First-principles data

At the PET-OMAD-S (machine-learned potential) level, CaIrPtSi<sub>2</sub> in P4/nmm shows an average volume per atom of 16.7 Å^3/atom.
According to r2SCAN+SOC, a neutral Pd-on-Bi antisite in TaPd6Bi in P4/mmm (32-atom cell) has a N(E) within ~0.4 eV of E<sub>F</sub> of 0.422 states/eV per atom.
According to SCAN+rVV10, SbSe<sub>2</sub>Tl in P1 has a calculated width of the largest electronic gap close to E<sub>F</sub> of 0.585 eV and a calculated HOMO-LUMO gap of 0.585 eV. When SbSe2Tl (monoclinic, P21) is measured, the band gap is 0.82 eV (single crystal).
According to DFT (PBEsol), a (110) slab of MoRh<sub>4</sub>Zr<sub>5</sub> in P4/mmm (slab thickness = 4.7 Å) (remark: doubtful) has a N(E) within ~0.2 eV of E<sub>F</sub> of 0.933 states/eV per atom.
At the DFT (r2SCAN) level, Br incorporated on the Se sublattice (site 2 of 5) in Cd<sub>4</sub>Se<sub>5</sub>TeZn<sub>2</sub> in P3m1 (sublattice concentration 1/15) shows a length of lattice vector a of 4.287 Å, a c-axis length of 21.31 Å, a ⟨d<sub>NN</sub>⟩ (dopant site, 4-fold coordination) of 2.890 Å and a ΔV/V (per-atom volumes) of 1.774 %.
According to hybrid DFT (HSE06), the (100) surface of Sr5Ga2 in C2/c (9.0 Å film) has a vacuum work function of 2.41 eV.
At the MACE-MPA-0 (machine-learned potential) level, AgMg<sub>4</sub>Pd<sub>5</sub>Pt<sub>2</sub> in C2/m shows a heat of formation of -0.56 eV/atom.
At the DFT (r2SCAN) level, the (100) surface of Cu8As in I4/mmm (7.7 Å film) shows a γ<sub>surf</sub> of 1.46 J m-2.
According to DFT (r2SCAN), Mo<sub>3</sub>Ti<sub>5</sub> in P4/mmm has a heat of formation of -0.04 eV/atom.
According to DFT (PBEsol), LuFe4Al8 in I4/mmm has a length of lattice vector a of 8.566 Å and a c-axis length of 4.957 Å. As measured, it has a = 8.687, c = 4.982 Å (CeMn4Al8 type).
According to r2SCAN-L, the (010) surface of RbGeF2Cl in P21/m (15.0 Å film) has a calculated E<sub>g</sub>^dir of 3.844 eV.
At the EV93 level, a (010) slab of MgPt<sub>2</sub>Si<sub>2</sub> in C2/m (slab thickness = 6.8 Å) shows a N(E) within ~0.2 eV of E<sub>F</sub> of 0.458 states/eV per atom.